Calculated properties

Q: What does ωB97M-V//r2SCAN+rVV10 give for the reaction Hf(MeCp)2Me(OMe) → Hf(MeCp)2(OMe)* + Me* (Hf(MeCp)2Me(OMe) = methoxo(methyl)bis(methylcyclopentadienyl)hafnium) on hydroxylated m-ZrO2(-111) with 4.5 bridging OH/nm² (supercell area of 1.33 nm²) (remark: not checked against measurements)?
A: The energy of the adsorbed products relative to the separated reactants is -1.66 eV.

Q: What does RPBE//rev-vdW-DF2 give for Hf(NH2)Cl2* dissociation to Hf(NH2)Cl* + Cl* on the HfN(100) surface exposing both Hf and N (remark: this method puts whole depositions too far uphill; the program warned about an electronic state)?
A: The energy change of the surface reaction, each species adsorbed on its own is -0.21 eV.

Task: estimate the rev-vdW-DF2 result for fluorine loss from adsorbed SiClF3 (SiClF3* → SiClF2* + F*) on the Ni/Si-terminated NiSi(010) slab with bulk axes b < a < c (remark: not checked against measurements).
Answer: energy change of the surface reaction, each species adsorbed on its own -0.86 eV

Q: What does RPBE//r2SCAN+rVV10 give for the reaction Hf(NEtMe)4 → Hf(NEtMe)3* + NEtMe* (Hf(NEtMe)4 = tetrakis(ethylmethylamido)hafnium) on clean (111) facet of Pt (supercell area of 1.07 nm²) (remark: not checked against measurements; its electronic state is in doubt)?
A: The energy of the adsorbed products relative to the separated reactants is 0.46 eV.

Q: What does RPBE//r2SCAN+rVV10 give for the reaction PhSH → SH* + C6H5* (PhSH = benzenethiol) on bare TiN(100) slab (supercell area of 1.16 nm²) (remark: not checked against measurements)?
A: The energy of the adsorbed products relative to the separated reactants is 0.04 eV.

Task: estimate the optB88-vdW//rev-vdW-DF2 result for the reaction CH2CCH* → CH2CC* + H* on N-terminated ε-TaN(10-11) (remark: not checked against measurements).
Answer: energy change of the surface reaction, each species adsorbed on its own -0.01 eV

Task: estimate the rev-vdW-DF2 result for the reaction cyclo[CCCHCHCH]* → CHCHCHCC* on Al-terminated RuAl(100) precovered with 5.6 Cl per nm² (A = 1.07 nm²) (remark: not checked against measurements; the layer rearranges into a higher form than its reference, and a lower one may exist; the surface itself rearranges; the search may have missed a lower arrangement of the layer).
Answer: energy change of the surface reaction, each species adsorbed on its own 0.83 eV

Q: What does optB88-vdW//rev-vdW-DF2 give for the reaction Si(CH3)(N(C(CH3)(NCH3))(CH3))* → Me-amd* + SiCH3* on Ir(111) (Me-amd: N,N'-dimethylacetamidinate) (remark: not checked against measurements)?
A: The energy change of the surface reaction, each species adsorbed on its own is -0.36 eV.

Q: What does optB88-vdW//rev-vdW-DF2 give for CH2* dissociation to CH* + H* on the Al3Sc(111) surface exposing both Al and Sc (remark: not checked against measurements)?
A: The energy change of the surface reaction, each species adsorbed on its own is 0.41 eV.

Task: estimate the r2SCAN+rVV10 result for the reaction Sn (adatom) + Si (top layer) → Sn (top layer) + Si (adatom) (an adatom's exchange into the top layer) on clean Si(001)-2×1, strained by +3.0% in its plane (2.51 nm² cell) (remark: not checked against measurements).
Answer: E_rxn 0.15 eV

Task: estimate the RPBE//r2SCAN+rVV10 result for the etch step *SnF + *O + HF(g) + HF(g) → *SnF-F + *O-H + HF(g) (HF splitting its H-F bond over SnF and O, with a second HF as the proton's relay) on fluorinated rutile SnO2(110), with 4.7 terminal F and 4.7 bridging F per nm² (in-plane cell area of 1.29 nm²) (remark: not checked against measurements; other bonds change too; sensitive to the slab's thickness; the product isn't quite the equation's).
Answer: net energy change from isolated reactants to isolated products 1.72 eV, ΔE_rxn from isolated reactants to adsorbed products (before desorption) 1.49 eV and E_des of the gaseous product 0.23 eV

Q: What does optB88-vdW//rev-vdW-DF2 give for the reaction Ru(C6H6)* → Ru(cyclo[CCHCHCHCHCH])* + H* on Ru(10-15) (remark: this method puts whole depositions too far uphill)?
A: The energy change of the surface reaction, each species adsorbed on its own is 0.12 eV.

Task: estimate the rev-vdW-DF2 result for the surface reaction BHN(C(CH3)(NCH(CH3)2))(CH(CH3)2)(ads) → BN(C(CH3)(NCH(CH3)2))(CH(CH3)2)(ads) + H(ads) on Co(0001) (remark: not checked against measurements).
Answer: energy change of the surface reaction, each species adsorbed on its own -0.32 eV

Q: What does rev-vdW-DF2//r2SCAN+rVV10 give for the reaction SnH2* → SnH* + H* (decomposition of an adsorbed fragment; the group's H moves to a surface Si atom that is bonded to its site) bridging neighbouring atoms of two dimers in one row (Si and Si) on (001)-(2×1) surface of Si, clean away from the reaction site (surface supercell of 2.36 nm²) (remark: not checked against measurements; a state with two lone dangling bonds may have a lower, spin-polarized form)?
A: The E_rxn is -0.67 eV.

Q: What does rev-vdW-DF2 give for the dissociation of SiI2OC(CH3)(CHC(CH3)(O))* into SiIOC(CH3)(CHC(CH3)(O))* and I* on Si-terminated RhSi(011) (MnP structure, b < a < c setting) (remark: not checked against measurements)?
A: The energy change of the surface reaction, each species adsorbed on its own is -0.51 eV.

Q: What does RPBE//rev-vdW-DF2 give for the reaction CCHCHCHCO* → CHCHCHC* + CO* on Rh(111) (remark: not checked against measurements)?
A: The energy change of the surface reaction, each species adsorbed on its own is -0.77 eV.

Q: What does rev-vdW-DF2//r2SCAN+rVV10 give for the reaction O-Hf(C5H5)(NMe2)2* + OH → O-Hf(C5H5)(NMe2)(OH)* + NMe2 (ligand's substitution by a radical; following O-H* + HfCp(NMe2)3 → O-Hf(C5H5)(NMe2)2* + HNMe2; the grafted Hf is bonded to one O of the surface) on α-cristobalite SiO2(101) with 4.9 Q3 silanols (single Si-OH) per nm² (surface supercell of 1.63 nm²) (remark: not checked against measurements)?
A: The E(separated products) − E(separated reactants) is -1.77 eV.

Q: What does HSE06-D3(BJ)//r2SCAN+rVV10 give for the reaction O-H* + HfCp2Cl2 → O-Hf(C5H5)Cl2* + CpH (HfCp2Cl2 = dichlorobis(cyclopentadienyl)hafnium) at a full inhibitor layer of (dimethylamino)trimethylsilane (bound by SiMe3(NMe2) + H* → SiC3H9* + C2H7N; 2.5 per nm²), less one molecule per cell, on amorphous HfO2 with 6.7 OH per nm² (1.19 nm² cell) (remark: not checked against measurements; one patch of a glass that a learned potential made; other bonds change too)?
A: The energy of the adsorbed products relative to the separated reactants is -0.10 eV and the E(separated products) − E(separated reactants) is -0.57 eV.

Task: estimate the r2SCAN+rVV10 result for the reaction O-H* + MoCl5 → O-MoCl4* + HCl at a full inhibitor layer of CF3C2H4SH (bound by CF3C2H4SH + OH* → C3H4SF3* + H2O; 2.7 per nm²), less one molecule per cell, on a-Al2O3 with an OH site density of 7.2 sites/nm² (supercell area of 1.11 nm²) (remark: not checked against measurements; one patch of a glass that a learned potential made; the slab has a lower form).
Answer: energy of the adsorbed products relative to the separated reactants -1.05 eV and E(separated products) − E(separated reactants) -0.65 eV

Q: What does r2SCAN+rVV10 give for the reaction Hf(OiPr)4 → Hf(OiPr)3* + OiPr* (with further changes of bonds; Hf(OiPr)4 = tetraisopropoxohafnium) on bare C54-phase TiSi2(001) (supercell area of 1.57 nm²) (remark: not checked against measurements; other bonds change too; the slab has a lower form)?
A: The energy of the adsorbed products relative to the separated reactants is -3.87 eV.

Q: What does r2SCAN+rVV10 give for the reaction O-[C3H9Si]* + MoCl5 → O-MoCl4* + [C3H9Si]Cl at a full inhibitor layer of (dimethylamino)trimethylsilane (bound by SiMe3(NMe2) + H* → SiC3H9* + C2H7N; 3.4 per nm²), less one molecule per cell, on a-TiO2 with an OH site density of 4.1 sites/nm² (supercell area of 1.46 nm²) (remark: not checked against measurements; one patch of a glass that a learned potential made)?
A: The energy of the adsorbed products relative to the separated reactants is -1.21 eV.

Q: What does r2SCAN+rVV10//rev-vdW-DF2 give for the reaction Zr(CH2)(CH3)* → Zr(CH3)* + CH2* on Si-terminated ZrSi2(021) (axes c < a < b) (remark: this method puts whole depositions too far uphill)?
A: The energy change of the surface reaction, each species adsorbed on its own is 0.35 eV.

Task: estimate the RPBE//rev-vdW-DF2 result for dissociation of adsorbed CH3CH2CH into CH3CH2C* and H* on Al-terminated Al3Ta(110) (remark: not checked against measurements).
Answer: energy change of the surface reaction, each species adsorbed on its own 0.73 eV

Q: What does r2SCAN+rVV10//rev-vdW-DF2 give for MoO(NH3)(OH)* decomposition to MoO2(NH3)* + H* over Mo/N-terminated β-Mo2N(001) (remark: this method puts whole depositions too far uphill)?
A: The energy change of the surface reaction, each species adsorbed on its own is -0.57 eV.

Task: estimate the rev-vdW-DF2 result for the reaction BH2F* → BHF* + H* on W(110) (remark: not checked against measurements).
Answer: energy change of the surface reaction, each species adsorbed on its own -0.38 eV

Task: estimate the rev-vdW-DF2 result for Al(CH2CHCH2)Cl2* dissociation to Al(CH2CHCH2)Cl* + Cl* on the NiAl(110) surface exposing both Al and Ni (remark: this method puts whole depositions too far uphill).
Answer: energy change of the surface reaction, each species adsorbed on its own 0.33 eV

Task: estimate the r2SCAN+rVV10//rev-vdW-DF2 result for the reaction Al(N(CH3)3)* → Al* + N(CH3)3* on Al/Ir-terminated IrAl(110) (remark: this method puts whole depositions too far uphill).
Answer: energy change of the surface reaction, each species adsorbed on its own 0.67 eV

Q: What does PBE0-D3(BJ) on r2SCAN+rVV10 geometries give for the reaction Si-O + H2O → Si-OH + H-O of one molecule with one Si-O bond in vitreous Si4O5N2 (single typical site: bond length 1.62 Å, Si under attack with 3 O and 1 N neighbors, departing O with 2 Si neighbors and a bond angle of 124°) (remark: the same calculation in r2SCAN+rVV10 missed its lab check on reaction energies; a learned potential made the glass; the attacked bond doesn't fully break)?
A: The E(product) − E(empty glass) − E(free molecule) is 1.24 eV.

Q: What does r2SCAN+rVV10//rev-vdW-DF2 give for CH3CHI(ads) → CH3CH(ads) + I(ads) on the Cu(111) surface (remark: not checked against measurements)?
A: The energy change of the surface reaction, each species adsorbed on its own is -0.92 eV.

Q: What does r2SCAN+rVV10 give for the reaction MoCl5 → MoCl4* + Cl* at a full inhibitor layer of tris(dimethylamino)(methyl)silane (bound by SiMe(NMe2)3 → SiC5H15N2* + C2H6N*; 1.3 per nm²) on bare Mo(110) (1.54 nm² cell) (remark: not checked against measurements; the inhibitors move aside, over an unknown barrier)?
A: The energy of the adsorbed products relative to the separated reactants is -3.05 eV.

Task: estimate the r2SCAN+rVV10//rev-vdW-DF2 result for the reaction Al(CH3CH(CH2)CH3)(iPr-amd)* → Al(iPr-amd)* + CH3CH(CH2)CH3* on Al/Co-terminated CoAl(110) (iPr-amd: N,N'-diisopropylacetamidinate) (remark: this method puts whole depositions too far uphill; the slab's lower magnetic state isn't used).
Answer: energy change of the surface reaction, each species adsorbed on its own -0.54 eV

Task: estimate the r2SCAN+rVV10//rev-vdW-DF2 result for the reaction CH3CH2CH2CH2* → CH3CH2CH2CH* + H* on Si-terminated CoSi2(111) (remark: not checked against measurements).
Answer: energy change of the surface reaction, each species adsorbed on its own 0.12 eV